Calculated properties

CoI3 (R-3), sheet, 1 layer
functional: r2SCAN+rVV10
electron affinity χ: 4.60 eV

Cl6Cs2HgPd (I4/mmm, tetragonal), (100) surface plane, 11.1 Å film
functional: HSE03
electron affinity χ: 4.44 eV

HfVO4 (P2/c), (010) surface, 10.2 Å film
functional: r2SCAN+D3(BJ)-ATM
electron affinity χ: 5.32 eV

rock-salt SSr, (110) surface plane, 4.2 Å film
functional: hybrid DFT (HSE06)
electron affinity χ: 1.69 eV